Simulation summary

At the DFT (r2SCAN) level, cubic Fr2RbEuF6 (space group Fm-3m, No. 225) shows a nearest neighbours (Eu–F) of 2.22 Å, a nearest neighbours (Rb–F) of 2.68 Å and a nearest neighbours (Fr–F) of 3.47 Å.
At the r2SCAN+U level, Ba2ScMoO6 (space group I4/mmm) shows an energy above hull of 0.0 meV/atom and a density of 6.16 g/cm³.
According to DFT (r2SCAN), orthorhombic YbPtO3 (space group Cmcm, No. 63) has a states at Fermi level with spin-orbit coupling of 1.12 per eV per atom.
At the DFT (r2SCAN) level, orthorhombic MgZrIr (space group Pnma, No. 62) shows an interband ε2 (0.5 eV) of 55, an interband ε2 (0.75 eV) of 27, an interband ε2 (1 eV) of 22, an interband ε2 (1.25 eV) of 21, an interband ε2 (1.5 eV) of 20 and an interband ε2 (2 eV) of 20.
According to DFT (r2SCAN), orthorhombic CaCoGe2 (space group Cmcm, No. 63) has a shear modulus of 31.4 GPa, a Young's modulus of 84.3 GPa, a Poisson ratio of 0.34, a density of 5.59 g/cm³, a hydrostatic bulk modulus of 88.3 GPa and a universal anisotropy index of 0.71.
At the DFT (r2SCAN) level, filled skutterudite LaRu4As12 shows a shear modulus of 82.1 GPa, a Young's modulus of 205 GPa, a Poisson ratio of 0.25, a density of 7.68 g/cm³, a hydrostatic bulk modulus of 137 GPa and a universal anisotropy index of 0.03.
According to r2SCAN+U, perovskite CdVO3 has an electron density of states mass of 1.6 m_e, an effective density of conduction states at 300 K of 5.1e+19 per cm³, a distance to the next conduction band of its spin of 0.70 eV, a hole mass of 3.5 m_e, a hole density of states mass of 5.1 m_e and an effective density of valence states at 300 K of 2.9e+20 per cm³.
According to DFT (r2SCAN), trigonal BaLaPt2As2 (space group P-3m1, No. 164) has a width of hyperbolic range of 0.23 eV and a mean interband ε2 from 800 to 2500 nm of 18.
According to DFT (r2SCAN), ErAl2Ge2 (space group P-3m1) has a mean Bader charge (Er) of 1.57 e, a mean Bader charge (Al) of 1.73 e and a mean Bader charge (Ge) of -2.51 e.
At the DFT (r2SCAN) level, tetragonal MgMn2Ga2 (space group P4/mbm, No. 127) shows an interband ε2 (3 eV) of 10 and an interband ε2 (5 eV) of 12.
According to DFT (r2SCAN), hexagonal Ca2LaSi6 (space group P6/mmm, No. 191) has a width of hyperbolic range of 0.00 eV and a mean interband ε2 from 800 to 2500 nm of 46.
At the DFT (r2SCAN) level, CaRu2Zn3 (space group P6/mmm) (remark: metallic, and in good metals electrons carry most of the heat) shows a bulk over shear modulus of 2.13, a longitudinal sound speed of 5.15 km/s, a transverse sound speed of 2.77 km/s, a mean sound speed of 3.09 km/s, a Debye temperature of 361 K and a minimum lattice thermal conductivity of 0.92 W/(m K).
At the r2SCAN+U level, orthorhombic Tm2MoSbO8 (space group Cmmm, No. 65) shows a hole mass (along c) of 2.0 m_e, a hole mass (along b) of 2.4 m_e and a hole mass (along a) of 2.6 m_e.
At the r2SCAN+rVV10 shifted to the HSE06 gap level, monoclinic LaAtBr2 (space group P21/m, No. 11) shows an onset of direct absorption at 1 per μm of 3.63 eV, a computed onset above band gap of 0.18 eV, an onset of direct absorption at 10 per μm of 3.84 eV, a direct absorption at 589 nm of 0.00 per μm and an efficiency of an ideal solar cell 0.5 μm thick by direct absorption of 0.8 %.
According to DFT (r2SCAN), orthorhombic CuSn (space group Cmcm, No. 63) has a field gradient Vzz (Cu) of 2.07 ×10²¹ V/m², a field gradient's asymmetry (Cu) of 0.90, a quadrupole coupling size (Cu) of 11.0 MHz, a highest NQR line (Cu) of 6.20 MHz, a field gradient Vzz (Sn) of 4.58 ×10²¹ V/m² and a field gradient's asymmetry (Sn) of 0.79.
According to r2SCAN+rVV10, trigonal La2SbS (space group P-3m1, No. 164) has an energy of formation of -1.95 eV per atom.